Simulation summary

Q: What does DFT-r2SCAN give for AlInGa₁₀P₈As₄ (Cm, No. 8)?
A: The excess enthalpy over a mechanical mixture of P3m1 InGa₅P₄As₂ and P3m1 AlGa₅P₄As₂ is -1.871 meV/atom.